Simulation summary

## β-LiSn, neutral tin monovacancy (site 2 of 2), lithium-rich, 24 atoms/cell
r²SCAN+D3(BJ)+SOC results
remark: doubtful: it includes the strain energy of another functional's geometry
defect formation energy: 0.17 eV

## hexagonal CaRh3GaGe [#187], neutral calcium monovacancy, 36-site supercell, all Δμ = 0 relative to the elemental phases
BLYP results
remark: doubtful: it includes the strain energy of another functional's geometry
defect formation energy: 2.87 eV

## orthorhombic V13Mo3 [#38], neutral molybdenum monovacancy (next to 3 Mo and 11 V), molybdenum-rich, 32 atoms/cell
r²SCAN+rVV10 results
defect formation energy: 3.18 eV

## cubic NbFe2In [#225], neutral indium antisite on the iron site, 32-site supercell, all Δμ = 0 relative to the elemental phases
OFR2 results
remark: doubtful: it includes the strain energy of another functional's geometry
defect formation energy: 1.89 eV

## BaSi2 [P4332], neutral Si vacancy, 24-atom cell, Si-rich
GGA-PBEsol results
defect formation energy: 1.12 eV

## tetragonal La8Ge5Sb [#82], neutral lanthanum monovacancy (9-fold site), 28-site supercell, all Δμ = 0 relative to the elemental phases
r²SCAN results
defect formation energy: 2.66 eV

## Sc2ZrCo3 [P-3m1], neutral Sc vacancy (site 1 of 3), 36-atom cell, from the pure elements
r²SCAN+rVV10 results
remark: doubtful: it includes the strain energy of another functional's geometry
defect formation energy: 4.40 eV

## tetragonal Sr2Au4AgZn3 [#115], neutral gold monovacancy (site 3 of 3), 30-site supercell, all Δμ = 0 relative to the elemental phases
r²SCAN results
defect formation energy: 1.01 eV

## MgZn2S3 [I-4m2], neutral Mg vacancy, 30-atom cell, from the pure elements
r²SCAN results
defect formation energy: 6.09 eV

## tetragonal BeCu2Cl4 [#121], neutral beryllium monovacancy, 35-site supercell, all Δμ = 0 relative to the elemental phases
GGA-PBEsol results
defect formation energy: 2.98 eV

## Ta13Nb3 [Amm2], neutral Ta vacancy (site 3 of 7), 32-atom cell, Ta-rich
revTPSS results
remark: doubtful: it includes the strain energy of another functional's geometry
defect formation energy: 3.40 eV

## double perovskite Bi2MnNiO6 [#14], neutral fluorine interstitial, 40-site supercell, all Δμ = 0 relative to the elemental phases
r²SCAN+rVV10 results
remark: doubtful: it includes the strain energy of another functional's geometry
defect formation energy: 0.40 eV

## In3Al4As7 [Cm], neutral As vacancy (site 4 of 7), 42-atom cell, from the pure elements
PET-OMat-S+D3(BJ) (machine-learned potential) results
defect formation energy: 3.25 eV

## 2H-WTe2, neutral tungsten antisite on the tellurium site, tellurium-rich, 24 atoms/cell
r²SCAN+rVV10 results
defect formation energy: 5.13 eV

## orthorhombic CuNiIrS4 [#74], neutral interstitial copper, 28-site supercell, all Δμ = 0 relative to the elemental phases
AM05 results
remark: doubtful: it includes the strain energy of another functional's geometry
defect formation energy: 0.85 eV

## monoclinic Ru5Al6 [#12], neutral aluminum monovacancy (6-fold site), aluminum-rich, 33 atoms/cell
HSE results
remark: doubtful: it includes the strain energy of another functional's geometry
defect formation energy: 4.50 eV

## monoclinic Ti3V2C5 [#12], neutral carbon monovacancy (site 2 of 3), 30-site supercell, all Δμ = 0 relative to the elemental phases
PET-OMAD-S (machine-learned potential) results
defect formation energy: 0.36 eV

## La2Zn4GaAl3 [P-4m2], neutral Al vacancy (5-fold site), 30-atom cell, from the pure elements
PET-MAD-S 1.6 (machine-learned potential) results
defect formation energy: 0.92 eV

## PtNi5Al6 [Pmmm], neutral Ni vacancy (site 1 of 3), 24-atom cell, from the pure elements
DFT-LDA results
remark: doubtful: it includes the strain energy of another functional's geometry
defect formation energy: 1.31 eV

## triclinic In4GaBAs6 [#1], neutral gallium antisite on the indium site (site 4 of 4), 36-site supercell, all Δμ = 0 relative to the elemental phases
r²SCAN+D3(BJ) results
remark: doubtful: it includes the strain energy of another functional's geometry
defect formation energy: -0.22 eV

## monoclinic W5Mo7 [#10], neutral molybdenum monovacancy (site 2 of 4), tungsten-rich, 24 atoms/cell
vdW-DF-cx results
remark: doubtful: it includes the strain energy of another functional's geometry
defect formation energy: 3.43 eV

## cubic La4Ge3 [#220], neutral interstitial germanium, lanthanum-rich, 28 atoms/cell
DFT-LDA results
remark: doubtful: it includes the strain energy of another functional's geometry
defect formation energy: 2.13 eV

## orthorhombic Cu2ZnGeS2Te2 [#42], neutral germanium monovacancy, 32-site supercell, all Δμ = 0 relative to the elemental phases
SOGGA results
remark: doubtful: it includes the strain energy of another functional's geometry
defect formation energy: 1.53 eV

## tetragonal Ir3CuAl4 [#123], neutral iridium monovacancy (site 2 of 2), 32-site supercell, all Δμ = 0 relative to the elemental phases
r²SCAN results
defect formation energy: 1.82 eV

## tetragonal TaW6Al [#123], neutral tungsten antisite on the tantalum site, 32-site supercell, all Δμ = 0 relative to the elemental phases
r²SCAN results
defect formation energy: 0.14 eV

## orthorhombic ordered In0.25Ga0.75N [#25], neutral gallium antisite on the indium site, 32-site supercell, all Δμ = 0 relative to the elemental phases
DFT-LDA results
remark: doubtful: it includes the strain energy of another functional's geometry
defect formation energy: -1.14 eV

## hexagonal Ti2Al [#189], neutral titanium monovacancy (next to 6 Al and 6 Ti), aluminum-rich, 36 atoms/cell
AM05 results
remark: doubtful: it includes the strain energy of another functional's geometry
defect formation energy: 2.64 eV

## rock salt PbTe, neutral lead antisite on the tellurium site, tellurium-rich, 32 atoms/cell
r²SCAN results
remark: doubtful
defect formation energy: 3.24 eV

## trigonal ordered SnS1.5Se0.5 [#156], neutral krypton interstitial, 24-site supercell, all Δμ = 0 relative to the elemental phases
LAK results
remark: doubtful: it includes the strain energy of another functional's geometry
defect formation energy: 3.58 eV

## CdS [R3m], neutral S vacancy (site 3 of 3), 24-atom cell, S-rich
GGA-PBEsol results
defect formation energy: 2.82 eV

## tetragonal Ca2MgZnBi4 [#119], neutral calcium monovacancy, 32-site supercell, all Δμ = 0 relative to the elemental phases
GGA-PBEsol results
defect formation energy: 2.49 eV

## tetragonal GaAl2N3 [#119], neutral nitrogen monovacancy (next to 2 Al and 2 Ga), 54-site supercell, all Δμ = 0 relative to the elemental phases
r²SCAN results
defect formation energy: 5.26 eV